DFT results

An F atom (bonded to Nb; accepting an H bond from O; one of 5 alike) of intact adsorbed NbF5 on hydroxylated α-Al2O3(0001) surface with 15.3 bridging OH groups per nm² (adsorbed at a surface density of 0.73 × 10¹⁴ per cm²) was studied in r2SCAN ΔSCF on r2SCAN+rVV10 geometries (remark: not checked against measurements; a bond of the surface opens), where its initial-state part of the F 1s shift (relative to F bonded to Nb in gaseous NbF5, 1.84 Å from its heavy neighbour) equals -2.08 eV. An F atom (in F5Mo; bonded to Mo) of the adsorbed product of the step MoF6 → MoF5* + F* on clean TiN(100) slab (adsorbed at a surface density of 0.86 × 10¹⁴ per cm²) was studied in r2SCAN ΔSCF on r2SCAN+rVV10 geometries (remark: not checked against measurements; the program warned about the relaxation's electronic state; may be in another magnetic state; the product may have lower forms), where its F 1s binding-energy shift excluding final-state relaxation, relative to F bound to Mo in gaseous MoF6 and aligned to the vacuum level by adding the adsorbate-free work function equals -4.39 eV.